AlN(0001), with three F for every four top Al atoms, recoil ejection of AlF2 from the surface, kick along the outward normal to the group AlF2 as a whole with ligands that it shared with its neighbours, which has 3 Al-N and 2 F-Al bonds to the surface and whose Al lies 1.69 Å below the highest atom, 1.00 nm² cell at 0 K, one trajectory after a recoil of 18.94 eV
functional: r²SCAN molecular dynamics
net restoring force F acting on the recoiling AlF2 at 78.32 fs: 2.12 eV/Å
net restoring force F acting on the recoiling AlF2 at 100.63 fs: 0.37 eV/Å